Relaxed structures from a DFT study of a neutral N atom on Si's site in H-covered 3C-SiC(001)-2×1

They can include metastable forms and reference structures, such as a clean host or a free molecule. Learned potentials proposed many of the starting structures, and made any amorphous part.

A slab (C112H32NSi111, net moment 1 μB), relaxed in r2SCAN+rVV10 with the first 48 atoms held:
256
Lattice="12.311 0 0 0 12.311 0 0 0 30" pbc="T T F"
H 0.355 1.539 6
H 2.723 1.539 6
H 6.511 1.539 6
H 8.878 1.539 6
H 0.355 4.617 6
H 2.723 4.617 6
H 6.511 4.617 6
H 8.878 4.617 6
H 0.355 7.694 6
H 2.723 7.694 6
H 6.511 7.694 6
H 8.878 7.694 6
H 0.355 10.772 6
H 2.723 10.772 6
H 6.511 10.772 6
H 8.878 10.772 6
C 0.739 1.539 7.01
C 2.339 1.539 7.01
C 6.894 1.539 7.01
C 8.494 1.539 7.01
C 0.739 4.617 7.01
C 2.339 4.617 7.01
C 6.894 4.617 7.01
C 8.494 4.617 7.01
C 0.739 7.694 7.01
C 2.339 7.694 7.01
C 6.894 7.694 7.01
C 8.494 7.694 7.01
C 0.739 10.772 7.01
C 2.339 10.772 7.01
C 6.894 10.772 7.01
C 8.494 10.772 7.01
Si 0 0 7.913
Si 3.078 0 7.913
Si 6.156 0 7.913
Si 9.233 0 7.913
Si 0 3.078 7.913
Si 3.078 3.078 7.913
Si 6.156 3.078 7.913
Si 9.233 3.078 7.913
Si 0 6.156 7.913
Si 3.078 6.156 7.913
Si 6.156 6.156 7.913
Si 9.233 6.156 7.913
Si 0 9.233 7.913
Si 3.078 9.233 7.913
Si 6.156 9.233 7.913
Si 9.233 9.233 7.913
C 4.617 -0.001 8.925
C 10.772 -0.001 8.926
C 4.617 3.077 8.925
C 10.772 3.077 8.925
C 4.617 6.156 8.925
C 10.772 6.156 8.925
C 4.617 9.234 8.925
C 10.772 9.234 8.926
C 1.54 -0.001 9.146
C 7.694 -0.001 9.146
C 1.539 3.077 9.146
C 7.694 3.077 9.146
C 1.539 6.156 9.146
C 7.694 6.156 9.146
C 1.54 9.234 9.146
C 7.694 9.234 9.146
Si 4.618 1.538 10.098
Si 10.771 1.537 10.097
Si 4.617 4.617 10.097
Si 10.77 4.617 10.097
Si 4.618 7.695 10.098
Si 10.771 7.696 10.097
Si 4.619 10.772 10.1
Si 10.77 10.772 10.101
Si 1.539 1.538 10.156
Si 7.694 1.538 10.155
Si 1.538 4.617 10.155
Si 7.694 4.617 10.154
Si 1.539 7.695 10.156
Si 7.694 7.695 10.155
Si 1.54 10.772 10.157
Si 7.694 10.772 10.156
C 3.11 1.537 11.21
C 6.127 1.538 11.211
C 9.262 1.537 11.211
C 12.28 1.537 11.21
C 3.108 4.617 11.21
C 6.126 4.617 11.21
C 9.261 4.617 11.21
C 12.279 4.617 11.209
C 3.11 7.696 11.21
C 6.127 7.696 11.211
C 9.262 7.696 11.211
C 12.28 7.697 11.21
C 3.111 10.772 11.214
C 6.128 10.772 11.215
C 9.259 10.772 11.217
C 12.281 10.772 11.213
Si 3.105 0 12.301
Si 6.137 0.001 12.303
Si 9.251 0.002 12.304
Si 12.29 0 12.3
Si 3.1 3.077 12.295
Si 6.136 3.077 12.297
Si 9.252 3.076 12.296
Si 12.285 3.076 12.294
Si 3.1 6.157 12.295
Si 6.136 6.156 12.297
Si 9.252 6.157 12.296
Si 12.285 6.158 12.294
Si 3.105 9.233 12.301
Si 6.137 9.232 12.303
Si 9.251 9.232 12.304
Si 12.29 9.234 12.3
C 1.544 -0.001 13.369
C 4.623 0.002 13.41
C 7.691 0.006 13.384
C 10.77 -0.001 13.403
C 1.536 3.075 13.36
C 4.619 3.077 13.4
C 7.694 3.078 13.37
C 10.768 3.077 13.4
C 1.536 6.159 13.36
C 4.619 6.156 13.4
C 7.694 6.156 13.37
C 10.768 6.157 13.4
C 1.544 9.234 13.369
C 4.623 9.231 13.41
C 7.691 9.228 13.384
C 10.77 9.234 13.403
Si 1.527 4.617 14.449
Si 1.538 1.539 14.464
Si 4.621 1.545 14.485
Si 10.766 1.538 14.478
Si 7.689 1.551 14.487
Si 4.617 4.617 14.471
Si 7.698 4.617 14.467
Si 10.764 4.617 14.474
Si 1.538 7.694 14.464
Si 4.621 7.688 14.485
Si 7.689 7.682 14.487
Si 10.766 7.695 14.478
Si 1.549 10.772 14.471
Si 4.628 10.772 14.486
Si 7.7 10.772 14.481
Si 10.775 10.772 14.482
C 12.305 1.533 15.55
C 3.065 4.617 15.529
C 12.301 4.617 15.546
C 12.305 7.7 15.55
C 3.086 1.541 15.559
C 9.234 1.544 15.572
C 6.14 1.566 15.597
C 6.159 4.617 15.552
C 9.233 4.617 15.565
C 3.086 7.692 15.559
C 6.14 7.667 15.597
C 9.234 7.689 15.572
C 0.005 10.772 15.557
C 3.095 10.772 15.568
C 6.162 10.772 15.575
C 9.245 10.772 15.572
Si 3.068 3.094 16.622
Si 12.286 3.073 16.627
Si 3.068 6.139 16.622
Si 12.286 6.161 16.627
Si 12.309 9.235 16.644
Si 12.309 12.309 16.644
Si 3.105 0.007 16.651
Si 6.158 0.01 16.661
Si 9.256 0.004 16.661
Si 6.14 3.13 16.688
Si 9.239 3.085 16.664
Si 6.14 6.103 16.688
Si 9.239 6.148 16.664
Si 3.105 9.226 16.651
Si 6.158 9.223 16.661
Si 9.256 9.23 16.661
C 7.708 0.007 17.723
C 1.524 3.066 17.667
C 7.694 3.096 17.742
C 7.694 6.138 17.742
C 1.524 6.168 17.667
C 1.551 9.237 17.702
C 7.708 9.226 17.723
C 1.551 12.308 17.702
C 4.636 0.039 17.766
C 10.794 0.002 17.768
C 10.778 3.079 17.761
C 4.559 3.259 17.802
C 4.559 5.974 17.802
C 10.778 6.154 17.761
C 4.636 9.194 17.766
C 10.793 9.232 17.768
N 4.382 4.617 18.6
Si 1.546 4.617 18.69
Si 1.557 1.539 18.753
Si 7.712 1.549 18.796
Si 1.557 7.694 18.753
Si 7.712 7.684 18.797
Si 1.555 10.772 18.776
Si 7.712 10.772 18.784
Si 10.8 1.545 18.876
Si 4.647 1.611 18.888
Si 7.706 4.617 18.85
Si 10.796 4.617 18.873
Si 4.647 7.623 18.888
Si 10.8 7.689 18.876
Si 4.636 10.772 18.876
Si 10.793 10.772 18.878
C 3.21 4.617 19.607
C 3.084 1.534 19.877
C 9.246 1.536 19.913
C 0.064 1.554 19.915
C 6.201 1.56 19.939
C 0.071 4.617 19.87
C 9.273 4.617 19.942
C 0.064 7.679 19.915
C 3.084 7.699 19.877
C 6.201 7.673 19.939
C 9.246 7.698 19.913
C 0.043 10.772 19.921
C 3.078 10.772 19.909
C 6.192 10.772 19.915
C 9.233 10.772 19.915
C 6.349 4.617 20.123
Si 2.874 3.146 20.795
Si 2.874 6.087 20.795
Si 2.761 0.012 20.939
Si 0.468 3.112 20.904
Si 0.468 6.122 20.904
Si 2.761 9.222 20.939
Si 0.381 0.009 20.952
Si 6.521 0.001 20.953
Si 8.905 0.001 20.951
Si 6.569 3.053 21.047
Si 8.963 3.065 20.977
Si 6.569 6.18 21.047
Si 8.963 6.169 20.977
Si 0.381 9.224 20.952
Si 6.521 9.232 20.953
Si 8.905 9.233 20.951
H 3.631 3.198 22.072
H 3.631 6.036 22.072
H 3.487 0.027 22.234
H 9.757 3.04 22.235
H 9.758 6.194 22.235
H 3.487 9.206 22.234
H 11.983 0.017 22.257
H 12.185 3.124 22.266
H 12.186 6.109 22.266
H 5.82 9.244 22.262
H 9.614 9.237 22.256
H 11.983 9.216 22.257
H 5.82 12.3 22.262
H 9.614 12.307 22.256
H 5.922 2.956 22.38
H 5.922 6.278 22.38

A slab (C112H32NSi111, net moment 1 μB), relaxed in r2SCAN+rVV10 with the first 48 atoms held:
256
Lattice="12.311 0 0 0 12.311 0 0 0 30" pbc="T T F"
H 0.355 1.539 6
H 2.723 1.539 6
H 6.511 1.539 6
H 8.878 1.539 6
H 0.355 4.617 6
H 2.723 4.617 6
H 6.511 4.617 6
H 8.878 4.617 6
H 0.355 7.694 6
H 2.723 7.694 6
H 6.511 7.694 6
H 8.878 7.694 6
H 0.355 10.772 6
H 2.723 10.772 6
H 6.511 10.772 6
H 8.878 10.772 6
C 0.739 1.539 7.01
C 2.339 1.539 7.01
C 6.894 1.539 7.01
C 8.494 1.539 7.01
C 0.739 4.617 7.01
C 2.339 4.617 7.01
C 6.894 4.617 7.01
C 8.494 4.617 7.01
C 0.739 7.694 7.01
C 2.339 7.694 7.01
C 6.894 7.694 7.01
C 8.494 7.694 7.01
C 0.739 10.772 7.01
C 2.339 10.772 7.01
C 6.894 10.772 7.01
C 8.494 10.772 7.01
Si 0 0 7.913
Si 3.078 0 7.913
Si 6.156 0 7.913
Si 9.233 0 7.913
Si 0 3.078 7.913
Si 3.078 3.078 7.913
Si 6.156 3.078 7.913
Si 9.233 3.078 7.913
Si 0 6.156 7.913
Si 3.078 6.156 7.913
Si 6.156 6.156 7.913
Si 9.233 6.156 7.913
Si 0 9.233 7.913
Si 3.078 9.233 7.913
Si 6.156 9.233 7.913
Si 9.233 9.233 7.913
C 4.617 0 8.925
C 10.772 0 8.925
C 4.617 3.077 8.925
C 10.772 3.077 8.925
C 4.617 6.155 8.925
C 10.772 6.155 8.925
C 4.617 9.233 8.925
C 10.772 9.233 8.925
C 1.539 0.001 9.145
C 7.694 0.001 9.146
C 1.539 3.077 9.146
C 7.694 3.078 9.146
C 1.539 6.154 9.146
C 7.694 6.156 9.146
C 1.539 9.234 9.147
C 7.694 9.234 9.147
Si 4.617 1.539 10.097
Si 10.772 1.539 10.097
Si 4.617 4.616 10.098
Si 10.772 4.616 10.098
Si 4.617 7.694 10.098
Si 10.772 7.694 10.098
Si 4.617 10.773 10.098
Si 10.772 10.773 10.098
Si 1.539 1.538 10.156
Si 7.694 1.539 10.155
Si 1.539 4.615 10.156
Si 7.694 4.616 10.156
Si 1.539 7.693 10.156
Si 7.694 7.694 10.156
Si 1.539 10.774 10.156
Si 7.694 10.774 10.156
C 3.109 1.538 11.211
C 6.126 1.54 11.211
C 9.263 1.54 11.211
C 12.28 1.538 11.211
C 3.108 4.613 11.211
C 6.126 4.616 11.211
C 9.263 4.616 11.211
C 12.28 4.613 11.211
C 3.108 7.693 11.211
C 6.125 7.694 11.211
C 9.264 7.694 11.211
C 12.281 7.693 11.211
C 3.108 10.774 11.211
C 6.125 10.775 11.211
C 9.264 10.775 11.211
C 12.28 10.774 11.211
Si 3.102 0.002 12.301
Si 6.135 0.003 12.3
Si 9.253 0.003 12.3
Si 12.287 0.002 12.301
Si 3.101 3.075 12.3
Si 6.135 3.077 12.299
Si 9.253 3.077 12.299
Si 12.288 3.075 12.3
Si 3.1 6.152 12.298
Si 6.134 6.155 12.299
Si 9.254 6.155 12.299
Si 12.289 6.152 12.298
Si 3.098 9.234 12.295
Si 6.133 9.236 12.296
Si 9.255 9.236 12.296
Si 12.291 9.234 12.295
C 4.622 0.007 13.412
C 7.694 0.007 13.373
C 10.767 0.007 13.411
C 1.539 3.071 13.369
C 4.619 3.076 13.407
C 7.694 3.078 13.371
C 10.77 3.076 13.407
C 1.539 6.149 13.368
C 4.616 6.152 13.403
C 7.694 6.155 13.37
C 10.773 6.152 13.403
C 1.539 9.229 13.367
C 4.613 9.237 13.397
C 7.694 9.239 13.364
C 10.776 9.237 13.397
C 1.539 12.307 13.369
Si 1.539 1.531 14.468
Si 4.625 1.546 14.495
Si 7.694 1.545 14.478
Si 10.763 1.546 14.495
Si 1.539 4.609 14.467
Si 4.619 4.613 14.484
Si 7.694 4.616 14.473
Si 10.77 4.613 14.484
Si 1.539 7.688 14.467
Si 4.613 7.697 14.471
Si 7.694 7.7 14.463
Si 10.776 7.697 14.471
Si 1.539 10.766 14.467
Si 4.617 10.773 14.479
Si 7.694 10.775 14.467
Si 10.772 10.773 14.479
C 6.144 7.706 15.541
C 9.245 7.706 15.541
C 3.079 1.53 15.565
C 12.31 1.53 15.565
C 6.173 1.554 15.594
C 9.216 1.554 15.594
C -0.001 4.605 15.562
C 3.079 4.605 15.562
C 6.156 4.615 15.568
C 9.233 4.615 15.568
C -0.001 7.685 15.56
C 3.078 7.685 15.56
C 3.08 10.765 15.56
C 6.153 10.778 15.56
C 9.236 10.778 15.56
C 12.309 10.765 15.56
Si 3.086 3.066 16.649
Si 12.303 3.066 16.649
Si 3.09 6.143 16.648
Si 12.299 6.143 16.648
Si 6.155 6.165 16.637
Si 9.234 6.165 16.637
Si 3.088 9.224 16.646
Si 6.145 9.233 16.641
Si 9.244 9.233 16.641
Si 12.3 9.224 16.646
Si 6.159 3.104 16.688
Si 9.229 3.104 16.688
Si 3.089 12.299 16.651
Si 6.147 12.308 16.658
Si 9.242 12.308 16.658
Si 12.3 12.299 16.651
C 7.694 6.286 17.602
C 1.539 3.069 17.721
C 1.539 6.142 17.717
C 4.624 6.14 17.749
C 10.765 6.14 17.749
C 1.539 9.224 17.71
C 7.694 9.252 17.702
C 1.539 12.3 17.713
C 7.694 12.306 17.723
C 4.613 3.048 17.755
C 10.776 3.048 17.755
C 4.616 9.221 17.757
C 10.773 9.221 17.757
C 4.617 12.293 17.768
C 10.772 12.293 17.768
C 7.694 3.143 17.863
Si 7.694 7.692 18.742
Si 1.539 1.526 18.782
Si 7.694 1.502 18.817
Si 1.539 4.607 18.789
Si 4.687 4.585 18.819
Si 10.701 4.585 18.819
Si 1.539 7.685 18.777
Si 1.539 10.76 18.779
Si 7.694 10.758 18.787
Si 4.616 1.513 18.878
Si 10.773 1.513 18.878
N 7.694 4.311 18.869
Si 4.616 7.676 18.856
Si 10.773 7.676 18.856
Si 4.617 10.75 18.875
Si 10.771 10.75 18.875
C 6.398 4.486 19.735
C 8.991 4.486 19.735
C 0.02 1.524 19.918
C 3.057 1.524 19.918
C 6.168 1.483 19.937
C 9.221 1.483 19.937
C 3.121 4.604 19.919
C 12.267 4.604 19.919
C 0.017 7.683 19.908
C 3.061 7.683 19.908
C 6.175 7.657 19.885
C 9.213 7.657 19.885
C 6.174 10.73 19.924
C 9.215 10.73 19.924
C 0.02 10.759 19.916
C 3.057 10.759 19.916
Si 6.537 6.063 20.803
Si 8.852 6.063 20.803
Si 6.515 3.021 20.947
Si 8.874 3.021 20.947
Si 0.344 3.068 20.947
Si 2.734 3.068 20.947
Si 0.341 6.144 20.943
Si 2.736 6.144 20.943
Si 0.347 9.218 20.95
Si 2.73 9.218 20.95
Si 6.504 9.176 20.948
Si 8.884 9.176 20.948
Si 0.348 12.296 20.955
Si 2.73 12.296 20.955
Si 6.501 12.257 20.973
Si 8.888 12.257 20.973
H 5.736 5.865 22.036
H 9.653 5.865 22.036
H 5.71 3.156 22.186
H 9.679 3.156 22.186
H 3.405 3.046 22.273
H 11.984 3.046 22.273
H 3.414 6.171 22.266
H 11.974 6.171 22.266
H 3.442 9.219 22.254
H 5.792 9.171 22.251
H 9.597 9.171 22.251
H 11.947 9.219 22.254
H 3.443 12.298 22.258
H 5.793 12.256 22.279
H 9.596 12.256 22.279
H 11.946 12.298 22.258

A slab (C112H32NSi111, net moment 1 μB), relaxed in r2SCAN+rVV10 with the first 48 atoms held:
256
Lattice="12.311 0 0 0 12.311 0 0 0 30" pbc="T T F"
H 0.355 1.539 6
H 2.723 1.539 6
H 6.511 1.539 6
H 8.878 1.539 6
H 0.355 4.617 6
H 2.723 4.617 6
H 6.511 4.617 6
H 8.878 4.617 6
H 0.355 7.694 6
H 2.723 7.694 6
H 6.511 7.694 6
H 8.878 7.694 6
H 0.355 10.772 6
H 2.723 10.772 6
H 6.511 10.772 6
H 8.878 10.772 6
C 0.739 1.539 7.01
C 2.339 1.539 7.01
C 6.894 1.539 7.01
C 8.494 1.539 7.01
C 0.739 4.617 7.01
C 2.339 4.617 7.01
C 6.894 4.617 7.01
C 8.494 4.617 7.01
C 0.739 7.694 7.01
C 2.339 7.694 7.01
C 6.894 7.694 7.01
C 8.494 7.694 7.01
C 0.739 10.772 7.01
C 2.339 10.772 7.01
C 6.894 10.772 7.01
C 8.494 10.772 7.01
Si 0 0 7.913
Si 3.078 0 7.913
Si 6.156 0 7.913
Si 9.233 0 7.913
Si 0 3.078 7.913
Si 3.078 3.078 7.913
Si 6.156 3.078 7.913
Si 9.233 3.078 7.913
Si 0 6.156 7.913
Si 3.078 6.156 7.913
Si 6.156 6.156 7.913
Si 9.233 6.156 7.913
Si 0 9.233 7.913
Si 3.078 9.233 7.913
Si 6.156 9.233 7.913
Si 9.233 9.233 7.913
C 4.617 -0.001 8.925
C 10.772 -0.001 8.925
C 4.617 3.077 8.925
C 10.772 3.077 8.925
C 4.617 6.156 8.925
C 10.772 6.156 8.925
C 4.617 9.234 8.925
C 10.772 9.234 8.925
C 1.54 -0.001 9.146
C 7.693 -0.001 9.146
C 1.54 3.077 9.146
C 7.694 3.077 9.146
C 1.54 6.156 9.146
C 7.694 6.156 9.146
C 1.54 9.235 9.147
C 7.693 9.234 9.146
Si 4.617 1.538 10.097
Si 10.772 1.538 10.097
Si 4.617 4.617 10.096
Si 10.772 4.617 10.097
Si 4.617 7.695 10.097
Si 10.772 7.696 10.097
Si 4.618 10.772 10.1
Si 10.771 10.772 10.1
Si 1.54 1.537 10.155
Si 7.693 1.538 10.155
Si 1.54 4.617 10.154
Si 7.693 4.617 10.154
Si 1.54 7.696 10.155
Si 7.693 7.695 10.155
Si 1.541 10.772 10.159
Si 7.692 10.772 10.157
C 3.11 1.537 11.211
C 6.124 1.538 11.211
C 9.262 1.537 11.21
C 12.282 1.537 11.209
C 3.109 4.617 11.21
C 6.124 4.617 11.21
C 9.263 4.617 11.209
C 12.282 4.617 11.208
C 3.11 7.696 11.211
C 6.124 7.695 11.211
C 9.262 7.696 11.21
C 12.282 7.697 11.209
C 3.113 10.772 11.218
C 6.124 10.772 11.216
C 9.26 10.772 11.213
C 12.281 10.772 11.212
Si 3.104 0.002 12.305
Si 6.133 0.001 12.303
Si 9.25 0 12.3
Si 12.29 0 12.299
Si 3.101 3.076 12.296
Si 6.132 3.077 12.297
Si 9.253 3.077 12.294
Si 12.293 3.076 12.293
Si 3.101 6.157 12.296
Si 6.132 6.156 12.297
Si 9.253 6.157 12.294
Si 12.293 6.157 12.293
Si 3.104 9.231 12.305
Si 6.133 9.232 12.303
Si 9.25 9.233 12.3
Si 12.29 9.233 12.299
C 1.541 0 13.37
C 4.622 0.007 13.419
C 7.69 0.002 13.376
C 10.768 -0.001 13.403
C 1.541 3.077 13.365
C 4.616 3.078 13.404
C 7.692 3.077 13.366
C 10.774 3.075 13.393
C 1.541 6.157 13.365
C 4.616 6.155 13.404
C 7.692 6.156 13.366
C 10.774 6.159 13.393
C 1.541 9.233 13.37
C 4.622 9.227 13.419
C 7.69 9.231 13.376
C 10.768 9.234 13.403
Si 1.543 1.539 14.467
Si 7.691 1.546 14.475
Si 10.771 1.539 14.474
Si 4.623 1.552 14.499
Si 1.542 4.617 14.463
Si 4.61 4.617 14.478
Si 7.692 4.617 14.46
Si 10.78 4.617 14.459
Si 1.543 7.694 14.467
Si 4.623 7.681 14.499
Si 7.691 7.688 14.475
Si 10.771 7.694 14.474
Si 1.538 10.772 14.47
Si 4.616 10.772 14.491
Si 7.688 10.772 14.476
Si 10.766 10.772 14.482
C 0 4.617 15.546
C 9.247 4.617 15.53
C 3.08 1.545 15.571
C 9.23 1.543 15.559
C 12.309 1.534 15.55
C 6.168 1.567 15.598
C 3.077 4.617 15.564
C 6.144 4.617 15.551
C 3.08 7.688 15.571
C 6.168 7.667 15.598
C 9.23 7.69 15.559
C 12.309 7.699 15.55
C 3.076 10.772 15.566
C 6.15 10.772 15.577
C 9.227 10.772 15.568
C 12.305 10.772 15.559
Si 9.238 0.008 16.649
Si 12.295 -0.001 16.645
Si 9.258 3.095 16.625
Si 12.303 3.073 16.628
Si 9.258 6.138 16.625
Si 12.303 6.16 16.628
Si 9.238 9.226 16.649
Si 12.295 9.234 16.645
Si 3.083 0.002 16.654
Si 6.138 0.011 16.661
Si 3.085 3.086 16.663
Si 6.147 3.131 16.688
Si 3.085 6.147 16.663
Si 6.147 6.103 16.688
Si 3.083 9.231 16.654
Si 6.138 9.222 16.661
C 1.53 0.001 17.711
C 7.689 0.039 17.714
C 1.52 3.078 17.708
C 10.779 3.07 17.728
C 7.741 3.265 17.748
C 7.741 5.968 17.748
C 1.52 6.155 17.708
C 10.779 6.163 17.728
C 1.53 9.233 17.711
C 7.689 9.195 17.714
C 4.607 0.005 17.77
C 10.765 0 17.757
C 4.611 3.095 17.789
C 4.611 6.138 17.789
C 4.607 9.229 17.77
C 10.765 9.233 17.757
N 7.917 4.617 18.521
Si 1.521 1.541 18.778
Si 7.676 1.611 18.786
Si 1.467 4.617 18.776
Si 10.729 4.617 18.799
Si 7.676 7.622 18.786
Si 1.521 7.693 18.778
Si 1.531 10.772 18.779
Si 7.69 10.772 18.779
Si 4.6 1.546 18.881
Si 10.761 1.543 18.855
Si 4.561 4.617 18.928
Si 4.6 7.687 18.881
Si 10.761 7.69 18.855
Si 4.607 10.772 18.874
Si 10.765 10.772 18.867
C 8.998 4.617 19.587
C 3.035 1.546 19.917
C 12.309 1.537 19.908
C 6.156 1.551 19.915
C 9.199 1.556 19.894
C 2.956 4.617 19.9
C 12.237 4.617 19.925
C 3.035 7.687 19.917
C 6.156 7.683 19.915
C 9.199 7.678 19.894
C 12.309 7.696 19.908
C 0.01 10.772 19.909
C 3.048 10.772 19.918
C 6.172 10.772 19.906
C 9.208 10.772 19.913
C 5.817 4.617 20.261
Si 8.801 3.156 20.794
Si 8.801 6.078 20.794
Si 0.331 0 20.947
Si 6.496 0.005 20.939
Si 8.875 0.017 20.94
Si 0.331 9.233 20.947
Si 6.496 9.228 20.939
Si 8.875 9.216 20.94
Si 2.713 0.004 20.952
Si 0.299 3.073 20.956
Si 2.684 3.087 20.95
Si 6.441 3.067 21.004
Si 2.684 6.146 20.95
Si 0.299 6.16 20.956
Si 6.441 6.166 21.004
Si 2.713 9.23 20.952
H 9.658 3.393 21.981
H 9.658 5.841 21.981
H 9.589 0.025 22.241
H 3.427 3.107 22.238
H 3.427 6.127 22.238
H 5.785 9.236 22.242
H 9.589 9.208 22.242
H 11.929 9.236 22.25
H 5.785 12.308 22.242
H 11.929 12.308 22.25
H 3.423 0.006 22.257
H 11.903 3.045 22.262
H 11.903 6.189 22.262
H 3.423 9.227 22.257
H 5.979 2.83 22.403
H 5.978 6.404 22.403
